[HSE06-D3//r2SCAN+rVV10] Si(OEt)4 adsorbed on β-Si3N4(0001) with 6.0 NH2 and 6.0 NH per nm², molecular adsorbate, areal density 0.67 nm⁻² (remark: not checked against measurements): adsorbate binding energy Eb (more negative = stronger binding) = -0.89 eV
[DFT-PBEsol] Lu5Pb3 in P63/mcm, r²SCAN geometry: specific Sharvin conductance, (0001) plane = 0.219 ×10¹⁵ S/m², specific Sharvin conductance, (10-10) plane = 0.162 ×10¹⁵ S/m², specific Sharvin conductance, (11-20) plane = 0.165 ×10¹⁵ S/m², specific Sharvin conductance, (10-11) plane = 0.202 ×10¹⁵ S/m²
[r2SCAN+rVV10] unsupported (010) nanosheet of 12 cation layers taken from the θ polymorph of Al2O3 (C2/m), Miller indices referred to a 11.8 × 2.9 × 5.6 Å cell, clean surface (remark: not checked against measurements): surface energy (mean of both faces) = 2.29 J m-2, energy relative to the bulk α (corundum, R-3c) phase = 458.2 meV per cation, energy of the crystal that it was cut from relative to the bulk α (corundum, R-3c) phase = 76.9 meV per cation, vacuum-level difference ΔE_vac between the two sides (absolute value) = 0.14 eV
[HSE06-D3(BJ)//r2SCAN+rVV10] OH-terminated amorphous InGaZnO4 (6.9 OH nm⁻²), reaction [C6H6N]* + MoO2Cl2 → Cl* + [C6H6N]MoO2Cl at a full inhibitor layer of aniline (bound by aniline + OH* → C6H6N* + H2O; 4.3 per nm²), less one molecule per cell,, in-plane cell area 1.16 nm² (remark: not checked against measurements; in the adsorbed product the ligand only bridges to the surface; one patch of a glass that a learned potential made; the slab has a lower form): reaction energy from the separated reactants to the adsorbed products = -0.63 eV
[r2SCAN+rVV10] amorphous WO3 with 4.1 OH per nm² (a model of tungsten's native oxide), reaction Ru(tmm)(CO)3 → C7H5O3Ru* + H* (by C-H scission; Ru(tmm)(CO)3 = tricarbonyl(trimethylenemethane)ruthenium), 1.46 nm² cell (remark: one patch of a glass that a learned potential made): dTS(H–O) of the bond formed in the reaction = 1.30 Å, dTS(C–W) of the bond formed in the reaction = 2.20 Å, dTS(C–H) of the bond cleaved in the reaction = 1.35 Å, lower bound on the imaginary frequency along the reaction coordinate at the transition state = 1164 cm^-1
[RPBE//rev-vdW-DF2] CH3NCH2(a) → CH3NCH(a) + H(a) on the Ir(111) facet: Ea from the adsorbed reactant = 0.58 eV, transition-state energy relative to the gas-phase reactant = -0.27 eV
[DFT (r2SCAN)] amorphous phase of In-Ga-Zn-O with 1:1:4 cation stoichiometry, O atom (bonded to 4 Zn; 3.48 Å from the defect) at an O vacancy (charge 0; the missing O was bonded to 1 Ga and 2 Zn; nearest metals Zn at 1.5 Å, Ga at 1.6 Å, Zn at 1.8 Å, Zn at 3.4 Å and In at 3.6 Å) (remark: not checked against measurements; a learned potential made the glass; with the core hole its sign may differ): O 1s BE shift (initial state only) vs. mean O BE of the defect-free film = -0.51 eV, O 1s binding energy shift without final-state effects, relative to the same atom in the absence of the defect = 0.08 eV
[HISS] silicon-I, Pt_Si–Ga_Si, total magnetic moment 0 μB for q = +1 and 1 μB for q = 0 (remark: from an extrapolated curve; such barriers missed their lab check, and real ones can be far lower): Eb,n (classical, CC diagram, q = +1 before capture) = 0.92 eV, classical hole trapping barrier from configuration-coordinate potential energy curves, defect charge 0 before capture = 0.27 eV
[RPBE + dilute-defect thermodynamics] diplatinum silicide (Pt2Si) in I4/mmm, Si excess of 0.2 at.% (remark: the same calculation in r2SCAN missed its lab check on diffusion in compounds; a lower path may exist): effective Ea of diffusion by the Si vacancy mechanism at 300 °C, basal plane, sum of formation and migration energies = 5.41 eV, apparent basal-plane diffusion activation energy at 300 °C, Pt antisite–vacancy complex mechanism, formation plus migration = 10.06 eV, apparent basal-plane diffusion activation energy at 300 °C, Si antisite–vacancy complex mechanism, formation plus migration = 0.63 eV
[r2SCAN on r2SCAN+rVV10 geometries] adsorbate-free Mo(110), C atom (in C2H6In; bonded to 3 H and In) of the adsorbed product of the step InMe3 → InMe2* + Me*, 0.89 nm⁻² coverage (remark: the product may have lower forms; a charge-transfer final state, so the main line may lie higher): final-state partial charge on C from Bader analysis, including the charge of the core hole = -1.18 e, adsorbate's uptake of Bader electrons in response to core ionisation (overstates the charge transfer) = 0.79
[optB88-vdW//rev-vdW-DF2] (CH3)2NNH2 adsorbed on Ru(0001) precovered with 1.3 dmbd per nm², 1.59 nm² cell, dmbd: 2,3-dimethylbutadiene (remark: the same calculation in rev-vdW-DF2 missed its lab check on clean surfaces; the clean surface's cell may differ in width): change in adsorbate binding energy from the clean surface (positive = weakened, negative = strengthened) = 0.31 eV
[DFT (r2SCAN)] MoP in P-6m2, free-standing 1.18 nm diameter [0001] nanowire, 24 atoms per repeat, as Mo12P12, 300 K, current along the wire (remark: not checked against measurements; another spin state competes): ballistic conductance at -0.2 eV relative to the Fermi level = 11.8 G₀, ballistic conductance at -0.1 eV relative to the Fermi level = 9.88 G₀, ballistic conductance at +0.1 eV relative to the Fermi level = 11.7 G₀, ballistic conductance at +0.2 eV relative to the Fermi level = 13.1 G₀
[DFT (r2SCAN)] rearranged form of amorphous SiO2 with F, one impact of a neutral 35 eV Ar atom, incident along the normal, on a line that passes 0.56 Å from F 1.4 Å below the top and 0.92 Å from Si 2.3 Å below the top, slab at 0 K, at the moment of the greatest force on the projectile (remark: not checked against measurements; one trajectory, not a mean; a learned potential made the glass): PE vs. resting slab + distant projectile = 11.63 eV
[r2SCAN+rVV10] a-HfO2, reaction Hf-O + H2 → Hf-H + H-O of one molecule with one Hf-O bond, single typical site: bond length 2.2 Å, Hf under attack with 8 O neighbors, departing O with 3 Hf neighbors and angles to the bond of 103° and 144° (remark: this method missed its lab check on reaction energies; a learned potential made the glass; other bonds change too; the search is unsure in glasses with a metal; the attacked bond doesn't fully break): reaction energy ΔE referenced to the isolated molecule and the bare glass, negative if favorable = 2.05 eV
[r2SCAN (VASP)] SiC in P63mc, Sn on Si's site at the quadruple Shockley stacking fault (4,4) on (0001), 4H polytype, Zhdanov numbers counted towards the Si face, charge 0, relative to its hexagonal site in the bulk (remark: not checked against measurements): segregation energy E_seg (negative if favourable) in locally hexagonal stacking, 0.9 Å from the fault centre on the anion-face side = -0.002 eV, site energy at 1.6 Å from the fault center toward the cation face (cubic stacking) = 0.039 eV, E_site (cubic stacking, 3.5 Å from the fault midplane toward the anion face) = 0.046 eV, site energy at 4.1 Å from the fault center toward the cation face (cubic stacking) = 0.042 eV, E_site (cubic stacking, 13.5 Å from the fault midplane toward the anion face) = 0.043 eV
[DFT-PBEsol] cobalt aluminide (CoAl) in Pm-3m, unsupported (100) film with a thickness of 1.27 nm, made, 9 atomic layers thick, Al-terminated top and bottom, current in the [010] direction at 300 K (remark: not checked against measurements): ballistic Landauer conductance per unit width at μ − EF = -0.2 eV = 9.74 G₀/nm, ballistic Landauer conductance per unit width at μ − EF = -0.1 eV = 9.55 G₀/nm, ballistic Landauer conductance per unit width at μ − EF = +0.1 eV = 12.3 G₀/nm, ballistic Landauer conductance per unit width at μ − EF = +0.2 eV = 14.8 G₀/nm
[DFT (r2SCAN)] wurtzite GaN in P63mc, Au on Ga's site, charge -2, atom: Ga with 4 N at 1.87 to 1.98 Å, 3.2 Å from the defect: ground-state Bader charge of Ga = 1.62 e, change in Ga Bader charge relative to the perfect crystal = 0.01 e
[hybrid DFT (HSE06)] 2H-aluminum nitride, point defect Pt_Al: shortest Pt–N separation, defect charge -1 = 2.09 Å, magnitude of the Pt displacement from its lattice site for defect charge -1 = 0.19 Å, shortest Pt–N separation, defect charge -2 = 2.05 Å, magnitude of the Pt displacement from its lattice site for defect charge -2 = 0.44 Å, shortest Pt–N separation, defect charge -3 = 2.09 Å, magnitude of the Pt displacement from its lattice site for defect charge -3 = 0.56 Å
[r2SCAN+rVV10//rev-vdW-DF2] Si2H6* + Br* → SiH3SiH2* + HBr* on the Si-terminated (10-11) surface of hexagonal MoSi2 (remark: not checked against measurements; the surface itself rearranges; a bond is so stretched that an adsorbate may be little more than its pieces): ΔrE for separately adsorbed species = 0.42 eV
[HSE06 (relaxed in HSE06)] oxygen interstitial defect in amorphous In-Ga-Zn oxide of metal composition In:Ga:Zn = 5:1:6, at a site where it rests at charge 0 as a peroxide ion, with O bonded to In at 2.20 Å, In at 2.28 Å, In at 2.55 Å, and O bonded to In at 2.23 Å, In at 2.28 Å, Zn at 2.40 Å (remark: a learned potential made the glass; not checked against measurements, and a related check on crystals missed; one site in one model): acceptor level (0/-) below Ec = 0.05 eV, acceptor level (0/-) above Ev = 2.24 eV
[RPBE//rev-vdW-DF2] CrB-type scandium monosilicide in Cmcm: harmonic formation enthalpy at 298 K = -0.808 eV atom⁻¹
[r2SCAN + transition-state theory with r2SCAN vibrations] Si adatom on PdSi(100) (MnP prototype, Si-terminated), unreconstructed surface (remark: this method missed its lab check on pure metals' adatoms; a lower path may exist; another, rearranged cut of this plane is lower; this ideal face wouldn't be stable in equilibrium): log10 D of the defect itself, not weighted by its concentration, in cm²/s at 300 °C along [010] = -6.2
[HSE06 + Boltzmann transport with a constant relaxation time] Mg3Pt in P63/mmc, r2SCAN structure (remark: the same calculation in r2SCAN missed its lab check on Hall coefficients for a constant mean free path; a component's sign depends on the scattering that is assumed): weak-field ordinary Hall coefficient at 295 K with the magnetic field along the a axis = 0.659 ×10⁻¹⁰ m³/C, weak-field ordinary Hall constant at 295 K for a c-axis field (positive if hole-like) = 2.16 ×10⁻¹⁰ m³/C, directional mean of the ordinary Hall coefficient for ωcτ ≪ 1 at 295 K (RH < 0 for electrons) = 1.16 ×10⁻¹⁰ m³/C
[rev-vdW-DF2] reaction Co(Me-amd)2(g) + 4 SiH3Cl(g) → CoSi2(s) + HMe-amd(g) + CH3NCNCH3(g) + 2 SiCl2(g) + 1/2 C2H4(g) + 6 H2(g), HMe-amd: N,N'-dimethylacetamidine, Me-amd: N,N'-dimethylacetamidinate (remark: this method missed its lab check, putting depositions too far uphill): electronic energy of reaction = 1.23 eV, ΔrG at 200 °C, pi = 1 bar for every gas = -2.29 eV, ΔrG at 300 °C, pi = 1 bar for every gas = -2.95 eV, ΔrG at 400 °C, pi = 1 bar for every gas = -3.62 eV
[rev-vdW-DF2] gaseous ZnC12H24N2S4 in the saturated vapor over solid Zn2(C6H12NS2)4 (C6H12NS2 has SMILES CCN(C(=S)[S-])C(C)C), molecular crystal, space group P21/c, 2 formula units per primitive cell (remark: this method missed its lab check on differences between like compounds; melting and decomposition are ignored; this method overstates metal-organics' vapor pressures, on average over tenfold; this functional's sublimation energies depend on the pseudopotentials): mole fraction in the saturated vapor at a total pressure of 1 Torr = 1
[r2SCAN+rVV10] Ru on Ir(111) in pseudomorphic registry: biaxial misfit strain relative to the film's own hcp (0001) plane (tensile positive) = 0.5 %
[RPBE on rescaled r2SCAN geometries] nickel monoaluminide (NiAl) in Pm-3m, unsupported (110) film with a thickness of 0.61 nm, made, 3-atomic-layer-thick film (remark: this method missed its lab check on elements' work functions): work function Φ = 4.59 eV
[harmonic transition-state theory on r2SCAN+rVV10//rev-vdW-DF2] F loss from SiClF* to give SiCl* and F* on the Si-terminated (111) facet of C54-type TiSi2 already carrying 17.6 Si adatoms per nm², slab cell with a surface area of 1.36 nm² (remark: the same calculation in rev-vdW-DF2 missed its lab check on clean surfaces' barriers; the surface itself rearranges; the layer rearranges into a lower form than its reference; an adsorbed state may be short-lived; the layer has a lower arrangement that the search missed; the search may have missed a lower arrangement of the layer): common logarithm of the rate constant of the back reaction in s⁻¹ per site, at 300 °C and unit coverages = 5.6
[DFT (r2SCAN)] added K atom in a-LaAlO3, q = +1, ensemble mean over amorphous models, lowest-energy site in each (remark: a learned potential made the glass): Bader charge of K = 0.82 e, net spin magnetization = 0 μ_B
[optB88-vdW//rev-vdW-DF2] the reaction IrF5* → IrF4* + F* on Si-terminated IrSi(011) (axes b < a < c) (remark: this method puts whole depositions too far uphill): ΔrE for separately adsorbed species = -1.98 eV
[rev-vdW-DF2//PBE0-D3(BJ)] gas-phase reaction CH3NNH → CH3NN + H (remark: not checked against measurements): ΔrH(298 K) = 271.0 kJ/mol
[ωB97X-D3(BJ)] the gas-phase ligand exchange MoO2Cl2 + Al(CH3)3 → MoO2(CH3)Cl + Al(CH3)2Cl: entropy change of the reaction at 298 K and 1 bar = 11.1 J/(mol K), zero-point energy difference (products minus reactants) = 1.9 kJ/mol